First-principles data

With G0W0@r2SCAN + r2SCAN relaxation energies, we obtain for zirconium incorporated on the calcium sublattice in CaF2 (calcium fluoride) (No. 225) (remark: less sure for a partly filled d or f shell; the host's gap may be too narrow; not converged with the cell's size; not checked against measurements) a double donor level (+2/+1) above E_v of 7.27 eV.
With dielectric-dependent range-separated hybrid r2SCAN, we obtain for free-standing 2H-MoS2 monolayer with Nb at the S site (remark: such values missed their lab check) a donor level (+1/0) above E_v of 1.22 eV, a donor level (+1/0) below E_c of 1.53 eV, a CTL (+1/0) w.r.t. vacuum of -5.44 eV, an acceptor level (0/-1) above E_v of 2.57 eV, an acceptor level (0/-1) below E_c of 0.18 eV and a CTL (0/-1) w.r.t. vacuum of -4.08 eV.
With r2SCAN, we obtain for interstitially incorporated Cu in amorphous TeO2 (mean over cells' lowest sites) (remark: not checked against measurements; a learned potential made the glass) a double donor level (+2/+1) above E_v of 1.26 eV and a transition level (+1/-1) above E_v of 1.84 eV.
With DD-RSH-CAM, we obtain for sulfur incorporated on the nitrogen sublattice in Si2CN4 (silicon carbodiimide nitride) (No. 41) (on the 8b site with 1 C neighbours at a mean 1.21 Å) (remark: this method missed its lab check) a donor level (+1/0) above E_v of 3.60 eV, a donor level (+1/0) below E_c of 3.87 eV, an acceptor level (0/-1) above E_v of 4.65 eV and an acceptor level (0/-1) below E_c of 2.81 eV.
Calculations on silicon incorporated on the oxygen sublattice in cubic strontium titanate with r2SCAN with HSE06 band edges (remark: the perfect host is probably unstable at 0 K; a charge may not be stable; an unsure finite-size correction; the host's gap is unsure) yield a transition level (+6/+4) above E_v of 3.05 eV and a transition level (+6/+4) below E_c of 0.28 eV.
Calculations on N on O's site in amorphous In-Zn oxide (In:Zn = 1:5) (at an O site originally bonded to Zn at 1.94 Å, Zn at 1.96 Å, Zn at 1.96 Å, Zn at 2.03 Å) with HSE06 (remark: a learned potential made the glass; not checked against measurements, and a related check on crystals missed; one site in one model) yield a transition level (+1/-1) above E_v of 1.38 eV.
Calculations on an extra Ru atom in hydrogenated amorphous silicon carbide (SiC:H) with 42% H (mean over cells' lowest sites) with PBEsol on r2SCAN geometries (remark: not checked against measurements; the glass is a bond-switching model; inside a band) yield a transition level (+2/0) above E_v of -0.07 eV.
With DD-RSH-CAM, we obtain for Ru on Zr's site in ZrO2 (Pca21) (remark: less sure for a partly filled d or f shell; a charge may not be stable) a double donor level (+2/+1) above E_v of 1.04 eV and a double donor level (+2/+1) below E_c of 5.43 eV.
Calculations on a pair made of a hydrogen interstitial and phosphorus incorporated on the silicon sublattice in 4H-silicon carbide (on the quasi-cubic site of Si, net spin 0 μB at charge +2 and 1 μB at charge +1, in a metastable form at charge +1) with r2SCAN (remark: one charge is never the lowest (negative U); it has rearranged away from the named sites; the pair isn't bound at some charges; this method missed its lab check) yield a double donor level (+2/+1) above E_v of 1.74 eV and a double donor level (+2/+1) below E_c of 0.87 eV.
Calculations on chlorine incorporated on the antimony sublattice in AlSb (aluminum antimonide) with r2SCAN+rVV10 with HSE06 band edges (remark: a charge may not be stable; spin-orbit coupling matters here, and is left out) yield a transition level (0/-2) above E_v of 1.56 eV and a transition level (0/-2) below E_c of 0.20 eV.
With r2SCAN, we obtain for yttrium incorporated on the silicon sublattice in beta-silicon nitride (net spin 2 μB at charge +1 and 1 μB at charge 0) (remark: it has rearranged away from the named sites; one charge would lose its carrier to a band; this method missed its lab check) a donor level (+1/0) above E_v of -0.10 eV and a donor level (+1/0) below E_c of 5.09 eV.
With DD-RSH-CAM + a hydrogenic model with r2SCAN's band mass, we obtain for a substitutional boron dopant in Si (silicon) (remark: this method missed its lab check) an acceptor level (0/-1) above E_v of 0.05 eV and an acceptor level (0/-1) below E_c of 1.04 eV. Measurements on Si (Fd-3m) find a defect level above the valence band of 0.045 eV (for B, acceptor, -/0).
With HSE06, we obtain for yttrium incorporated on the silicon sublattice in zinc blende SiGe (an ordered alloy, in its lowest form at each charge) (remark: not checked against measurements) an acceptor level (0/-1) above E_v of 0.33 eV, a pressure coefficient of ε(0/-1) − E_V of -24 meV/GPa and a linear pressure coefficient of E_CBM − ε(0/-1) of 6 meV/GPa.
With HSE06, we obtain for Al on Ti's site in Pb2ZrTiO6 (R3m) (remark: a lower state may be missing; the host's gap is unsure; not checked against measurements) a transition level (+1/-1) above E_v of 0.22 eV and a transition level (+1/-1) below E_c of 3.70 eV.
Calculations on a pair made of a hydrogen interstitial and a hydrogen interstitial in GaN (gallium nitride) (in its lowest form at each charge) with r2SCAN (remark: the pair may not be bound; not checked against measurements) yield a transition level (+2/0) above E_v of 1.21 eV, a pressure coefficient of ε(+2/0) − E_V of -24 meV/GPa and a linear pressure coefficient of E_CBM − ε(+2/0) of 60 meV/GPa.
With rev-vdW-DF2, we obtain for Pd on S's site in free-standing monolayer PdS2 (pentagonal) (remark: such values missed their lab check) an acceptor level (0/-1) above E_v of 1.57 eV, an acceptor level (0/-1) below E_c of -0.27 eV and a CTL (0/-1) w.r.t. vacuum of -4.21 eV.